- NbMoSi2C4 (space group P3m1, No. 156), ordered, space group P3m1, 10% unlike pairs: mBEEF (remark: doubtful: the average over energy may be far from the value at the Fermi level itself, and can even change the other way) density of states within about 0.4 eV of the Fermi level 0.375 states/eV per atom
- Al3NiRu (space group P3m1, No. 156): DFT-HSE06 lowest optical phonon at the zone centre (negative if imaginary) 191.3 cm⁻¹
- W5AlN6 (space group P3m1, No. 156): rev-vdW-DF2 density of states within about 0.4 eV of the Fermi level 0.562 states/eV per atom
- Na4K2I5Cl (space group C2/m): DFT-PBEsol electron effective mass 0.30 m_e